When an O atom (bonded to 1 In and 3 Zn; 3.74 Å from the defect) at an O vacancy (charge 0; the missing O was bonded to 2 In and 1 Ga; nearest metals Ga at 1.6 Å, In at 1.7 Å, In at 2.2 Å, Zn at 3.8 Å and In at 3.9 Å) in amorphous In-Ga-Zn oxide (In:Ga:Zn = 2:1:1) is calculated with HSE06 on r2SCAN geometries (remark: such values missed their lab check; a learned potential made the glass), the C_Q (e²qQ/h) of ¹⁷O is 4.45 MHz.

We ran RPA@PBEsol//r2SCAN+rVV10 on AlCl3 adsorbed on amorphous Si3N4 (NH2: 4.3 nm⁻², NH: 4.3 nm⁻²) (non-dissociative adsorption, θ = 0.86 nm⁻²) (remark: not checked against measurements; one small patch, and a learned potential made the glass; counts from the monomer, though the vapour can be largely dimers; the surface is metastable, as it has a lower form) and found that its E_slab+ads − E_slab − E_ads,free is -2.32 eV.

We ran PBEsol + Landauer transport on the θ-CuAl2 asymmetric 31° (-5 -3 4)/(-3 2 1) GB with interstitial O (site ranked 1 of 88 by stability with a machine-learned interatomic potential (1 = most stable), 0.91 solute atoms/nm²) (remark: the same calculation in r2SCAN missed its lab check on pure metals' clean boundaries) and found that its increase in resistance-area product over the clean boundary is 0.070 fΩ m², its specific resistance (resistance × area) is 1.00 fΩ m², its average electron reflection coefficient, incident from the (-5 -3 4) grain is 50.3 %, its average electron reflection coefficient, incident from the (-3 2 1) grain is 48.7 % and its G/A (Landauer) is 0.4944 ×10¹⁵ S/m².

When Mg on Si's site next to Mg on Si's site in α-quartz SiO2 in P3221 (charge -2, atom: Mg with 4 O at 1.85 to 2.03 Å, part of the defect) is calculated with r²SCAN, the ground-state Bader charge of Mg is 1.66 e.

We ran r2SCAN ΔSCF on a pair made of a F substitutional on O and a N substitutional on O in cassiterite (SnO2) (charge 0, atom: N with 3 Sn at 2.00 to 2.03 Å, part of the defect) (remark: such values missed their lab check) and found that its N 1s core-level binding energy shift relative to substitutional N on the O site in charge state -1 is 0.78 eV, its N 1s BE shift due to initial-state effects, relative to the N-on-O defect at q = -1 is 0.76 eV and its final-state contribution to the N 1s core-level shift relative to N on the O site in charge state -1 is 0.02 eV.

When a pair made of a Zr substitutional on Hf and an O-site vacancy in monoclinic HfO2 in P2_1/c, #14 (O site surrounded by 4 Hf atoms averaging 2.20 Å away, m_tot(q = +1) = 1 μB, m_tot(q = 0) = 0 μB, q = +1 not in its ground-state configuration) is calculated with DD-r2SCAN (remark: such values missed their lab check), the vertical emission energy for radiative electron capture at charge state +1 is 1.43 eV and the vertical photoionization energy for electron emission from charge state 0 is 3.42 eV.

When a substrate-free layer, 0.78 nm thick, parallel to the (001) plane of MoSi2 in I4/mmm, #139 (6 atomic layers thick, terminated on each side by Si 1.29 Å above the next Mo plane before relaxation, ordered top-side Cl adsorption at 9.7×10¹⁴ atoms/cm², [110] transport at 300 K) is calculated with RPBE on rescaled r2SCAN geometries (remark: not checked against measurements; the adsorbed atoms are so close that they probably repel and overlap; for the clean film: very sensitive to the Fermi level), the ballistic conductance ratio G/G_clean (same crystallographic direction) is 1.72.

When a Co substitutional on Al in α-Al2O3 in R-3c, #167 (isotropic average, defect density 1e20 cm-3, -1 charge state, 3 unpaired spins, electron-phonon scattering not included) is calculated with PBEsol (partly with r2SCAN force constants) + T-matrix and Boltzmann transport (remark: the same calculation in r2SCAN missed its lab check on dopants that give free carriers; leaves out scattering by the defect's spin or reorientation), the LTC at 300 K with the defect modelled solely by its mass difference ΔM is 33.3 W/m·K.

When a two-atom system of uncharged O and Sn in free space (lowest electronic state found, head-on collision, vs. center-of-mass energy) is calculated with scalar-relativistic Hartree-Fock (remark: not checked against measurements), the internuclear separation at closest approach for E = 1 eV is 1.519 Å, the internuclear separation at closest approach for E = 3 eV is 1.459 Å, the internuclear separation at closest approach for E = 10 eV is 1.332 Å, the internuclear separation at closest approach for E = 30 eV is 1.162 Å, the internuclear separation at closest approach for E = 100 eV is 0.912 Å and the internuclear separation at closest approach for E = 300 eV is 0.681 Å.

When the C self-interstitial in 4H-SiC in P6_3mc, #186 (total magnetic moment 2 μB for q = 0 and 1 μB for q = -1, metastable configuration at q = -1) is calculated with r²SCAN (remark: the spin is unsure; this method missed its lab check), the trap level Et − Ev (0/-) is 2.42 eV and the trap depth Ec − Et (0/-) is 0.19 eV.

We ran spin-polarized r2SCAN+rVV10 on geometries relaxed without spin on a parallel-plate capacitor of wurtzite-type GaN(0001) with both Pd(111) plates grounded (single-domain film of 8 cation layers, abrupt interfaces, fcc-Pd coherently strained to the film) (remark: the same calculation in HSE06 missed its lab check; in GaN, electron barriers came out too high and hole barriers too low) and found that its electron Schottky barrier height with polarization pointing away from the interface is 1.52 eV, its n-type SBH (polarization into the interface) is 1.30 eV, its p-type Schottky barrier with polarisation pointing away from the interface is 0.81 eV and its hole Schottky barrier height with polarization pointing toward the interface is 1.03 eV.

We ran HSE06 (partly with r2SCAN force constants) + T-matrix and Boltzmann transport on an As substitutional on P in zinc-blende GaP (charge state 0, defect concentration 1×10²⁰ cm⁻³, T = 300 K, within the RTA) (remark: the same calculation in r2SCAN missed its lab check) and found that its phonon frequency at 50% thermal conductivity accumulation is 1.9 THz and its phonon mean free path (MFP) at which cumulative κ reaches 50% of the total is 690 nm.

We ran transition-state theory on rev-vdW-DF2//r2SCAN+rVV10 on the reaction GaMe3 → C3H8Ga* + H* (by C-H scission; GaMe3 = trimethylgallium) at a full inhibitor layer of (dimethylamino)trimethylsilane (bound by SiMe3(NMe2) → SiC5H14N* + ½ H2; 2.0 per nm²) on clean (110) facet of Mo (lateral cell area 1.54 nm², under 10 Pa of gas) (remark: not checked against measurements; from a constrained structure, not a true saddle; other bonds change too; the inhibitors move aside, over an unknown barrier; the top may be a constrained point on the way into the layer; with estimated vibrations) and found that its log10 of the net rate per site in s⁻¹ at 150 °C, ignoring competing reactions is -6.0, its log10 of the net rate per site in s⁻¹ at 250 °C, ignoring competing reactions is -4.9 and its log10 of the net rate per site in s⁻¹ at 350 °C, ignoring competing reactions is -4.1.

When a Ta substitutional on Zn in ZnInGaO4 in R3m, #160 (ordered structure, +3 charge state, defect concentration 1×10²⁰ cm⁻³, electron-phonon scattering neglected) is calculated with HSE06 (partly with r2SCAN force constants) + T-matrix and Boltzmann transport (remark: the same calculation in r2SCAN missed its lab check on dopants that give free carriers; the defect's scattering is probably a little low; the real, disordered material conducts heat much less well), the mean phonon scattering rate at 0.5 THz due solely to defect-induced IFC changes is 0.096 ns⁻¹, the mean phonon scattering rate at 1 THz due solely to defect-induced IFC changes is 1.8 ns⁻¹, the mean phonon scattering rate at 1.5 THz due solely to defect-induced IFC changes is 16 ns⁻¹, the mean phonon scattering rate at 2 THz due solely to defect-induced IFC changes is 210 ns⁻¹, the mean phonon scattering rate at 3 THz due solely to defect-induced IFC changes is 78 ns⁻¹ and the mean phonon scattering rate at 4 THz due solely to defect-induced IFC changes is 84 ns⁻¹.

When N at the Σ9 (221)[1-10] symmetric tilt grain boundary in fcc Rh (one solute atom per 0.87 nm²) is calculated with RPBE (remark: only its sign in r2SCAN was checked against measurements), the Rice-Wang change in work of separation per solute atom, solute at its most stable site on either fracture surface (negative if embrittling) is -1.14 eV.

We ran ωB97M(2)//PBE0-D3(BJ) on the gas-phase reaction GeBr4 + H2O → GeBr3(OH) + HBr (remark: not checked against measurements) and found that its reaction enthalpy at 298 K is 35.3 kJ/mol.

When one NO molecule in amorphous Si4O5N2 network (in the bottleneck ring (7 Si, 3 N, 4 O) of one supercell, centered 2.13 Å from the nearest atom of the undistorted network, nearest contact 2.39 Å (N···O)) is calculated with transition-state theory on r2SCAN+rVV10 (remark: not checked against measurements; a learned potential made the glass; the search can miss sites where the gas takes an electron or reacts; uncertain by an order of magnitude or more; a real film may be far more permeable), the cell-specific log10 permeability (mol/(m s Pa), dilute gas, T = 25 °C) is -44.5, the cell-specific log10 permeability (mol/(m s Pa), dilute gas, T = 200 °C) is -33.9, the cell-specific log10 permeability (mol/(m s Pa), dilute gas, T = 400 °C) is -28.4 and the cell-specific log10 permeability (mol/(m s Pa), dilute gas, T = 900 °C) is -22.8.

We ran r2SCAN+rVV10 on polar orthorhombic (Pca21) Hf0.5Zr0.5O2 with Ta on 6.25% of the cation sites and N on 3.12% of the anion sites (stress-free, one quasi-random Hf15Zr15Ta2O62N2 cell) and found that its mean Ta charge state from Bader partitioning, positive for electron loss is 2.95 e, its mean Hf charge state from Bader partitioning, positive for electron loss is 2.73 e, its mean Zr charge state from Bader partitioning, positive for electron loss is 2.68 e, its mean O charge state from Bader partitioning, positive for electron loss is -1.35 e and its mean N charge state from Bader partitioning, positive for electron loss is -1.64 e.

We ran HSE06 + Boltzmann transport with a constant mean free path on Mo3Pt2N in P4132 (r2SCAN structure) (remark: the same calculation in r2SCAN missed its lab check) and found that its ordinary RH (295 K, B → 0) is 18.0 ×10⁻¹⁰ m³/C.

When an O atom (bonded to 1 In and 3 Zn; 2.71 Å from the defect) at interstitial H (charge -1; as H on metal; nearest metals Zn at 1.7 Å, In at 2.1 Å, Zn at 2.3 Å, Ga at 2.6 Å and In at 3.2 Å) in amorphous multicomponent oxide with In, Ga and Zn cations in a mole ratio of 1:1:2 is calculated with LAK on r2SCAN geometries (remark: such values missed their lab check; a learned potential made the glass; usually not the lowest form at this charge), the C_Q (e²qQ/h) of ¹⁷O is -2.69 MHz.

We ran r²SCAN on Al-doped Σ7 (0001) twist grain boundary in hcp Ru (Ru-site substitution, d = 1.1 Å from the GB plane, GB area per solute 1.33 nm²) (remark: this method missed its lab check) and found that its solute binding energy relative to a substitutional site in bulk Ru, negative if bound is -0.48 eV.

When gaseous ReHF5 is calculated with ωB97M-V//ωB97X-D3(BJ), the ground-state multiplicity is 2.

We ran r²SCAN on indium at the coincidence interface joining the (111) face of copper to the tantalum-terminated (0001) face of trigonal Ta2N (solute coverage 1 atom per 0.72 nm², 13:9 coincidence cell, 13.9° rotation, Ta2N strained -1.2% and -1.2%) (remark: not checked against measurements; an idealized interface, with no sites tried inside the Ta2N; the conductor would break within itself first) and found that its ΔE_seg (free surface) for a solute moving from a bulk Cu substitutional site onto the Ta2N fracture surface, negative if bound is -1.04 eV.

When the reaction SiH2* → Si* + H2(g) (elimination from an adsorbed fragment; the group's H leaves with one of its own H atoms) bridging neighbouring atoms of two dimers in one row (Ge and Ge) on otherwise adsorbate-free Ge(001)-(2×1) (2.56 nm² simulation cell) is calculated with rev-vdW-DF2//r2SCAN+rVV10 (remark: not checked against measurements), the activation energy Ea is 1.79 eV and the energy barrier of the reverse surface reaction, from adsorbed products is 0.91 eV.

When the intermediate in the aqueous cleavage of the Ge-Ge bond of GeH2(GeH3)-GeH3 (a cluster model of germanium) by water (3 further explicit waters, in pure water, direct path with no adduct; at this point: with the bond broken and a new group on the center) is calculated with ωB97M-V/SMD//B3LYP-D4, the net atomic charge of the germanium centre from intrinsic atomic orbitals is 0.66 e, the IAO charge q(Ge) of the leaving atom is -0.29 e and the Wiberg bond index of the newly formed Ge–O bond is 0.60.

When the reaction Al(CH3)Br* → Al(CH3)* + Br* on W(110) is calculated with rev-vdW-DF2 (remark: this method missed its lab check; a bond is so stretched that an adsorbate may be little more than its pieces), the reaction barrier measured from the adsorbed reactant is 0.03 eV.

We ran HSE06 on r2SCAN geometries on an extra K atom in amorphous fluorosilicate glass (SiOF) with 7% F (total charge +1, EF halfway between the band edges, sample mean over cells with the metal at each cell's lowest-energy site) (remark: not checked against measurements; the glass is a bond-switching model) and found that its solution energy relative to a free K atom is -3.47 eV.

When the gas-phase dissociation RhCp(CO)(py) → RhCp(CO) + pyridine (py: pyridine) is calculated with r2SCAN-D4//ωB97X-D3(BJ) (remark: not checked against measurements; a ground state's spin is unsure), the bond dissociation energy (BDE) at 0 K is 1.63 eV.

We ran ωB97M-V/SMD//B3LYP-D4 with 12 explicit outer waters and a learned potential's vibrations on the aqueous conversion of [Ce(HO2)2(H2O)5]²⁺ (tricapped trigonal prismatic, singlet, ligand bound by 2 O and 2 OH, protonated at coordinated O ×2) to [Ce(HO2)2(H2O)6]²⁺ (bicapped square antiprismatic, singlet, ligand bound by 2 O and 2 OH, protonated at coordinated O ×2) (balanced by liquid water; ligand, in any protonation state: peroxide) (remark: not checked against measurements; unsure by about 10 kJ/mol) and found that its standard ΔG at 25 °C is 22.0 kJ/mol.

We ran transition-state theory on optB88-vdW//r2SCAN+rVV10 (no better than guessing on published processes) on the initial uptake of tetrakis(dimethylamido)hafnium after the inhibitor (diethylamino)trimethylsilane (100 Pa; a layer with a one-molecule gap in each cell wherever it stays) on W(110) (bare) against a-Si3N4 terminated by NH2 at 4.3 per nm² and NH at 4.3 per nm² (P_prec = 10 Pa) (remark: r2SCAN+rVV10 missed its lab check on sticking probabilities; first steps on ideal surfaces, not a film's selectivity; one patch of a glass that a learned potential made; the slab has a lower form; this approach missed its lab check on selectivity; uptake on W(110) may be too high) and found that its orders of magnitude by which uptake on W(110) is faster than on Si3N4 at 150 °C is 0.3, its orders of magnitude by which uptake on W(110) is faster than on Si3N4 at 250 °C is 1.9 and its orders of magnitude by which uptake on W(110) is faster than on Si3N4 at 350 °C is 3.2.

We ran r2SCAN+rVV10 on one H2O molecule in amorphous Zr2Al2O7 network (most stable site in a single supercell, center 2.08 Å from the nearest unperturbed host atom, shortest guest–host distance d(H–O) = 1.44 Å, static) (remark: a learned potential made the glass; for the intact gas, which may also react with the glass) and found that its maximum guest harmonic frequency in the frozen-host approximation is 2600 cm⁻¹, its 2nd highest harmonic frequency of the guest (host atoms fixed) is 2340 cm⁻¹, its 3rd highest harmonic frequency of the guest (host atoms fixed) is 1590 cm⁻¹, its ω_harm of the guest (4th highest mode, fixed host) is 1090 cm⁻¹, its ω_harm of the guest (5th highest mode, fixed host) is 1020 cm⁻¹ and its ω_harm of the guest (6th highest mode, fixed host) is 970 cm⁻¹.

When the initial uptake of HfCl4 with no inhibitor on bare Cu(111) versus bare amorphous Al2O3 (P_prec = 10 Pa) is calculated with transition-state theory on rev-vdW-DF2//r2SCAN+rVV10 (no better than guessing on published processes) (remark: this method missed its lab check on sticking probabilities; first steps on ideal surfaces, not a film's selectivity; one patch of a glass that a learned potential made; the limits are for a further step that takes 1 s or no time; this approach missed its lab check on selectivity; uptake on bare Al2O3 may be too high), the lower limit of log10 of the uptake rate on Cu(111) over that on bare Al2O3 (150 °C) is -8.8, the lower limit of log10 of the uptake rate on Cu(111) over that on bare Al2O3 (250 °C) is -10.2, the lower limit of log10 of the uptake rate on Cu(111) over that on bare Al2O3 (350 °C) is -11.1, the upper limit of log10 of the uptake rate on Cu(111) over that on bare Al2O3 (150 °C) is 0.0, the upper limit of log10 of the uptake rate on Cu(111) over that on bare Al2O3 (250 °C) is 0.0 and the upper limit of log10 of the uptake rate on Cu(111) over that on bare Al2O3 (350 °C) is -0.1.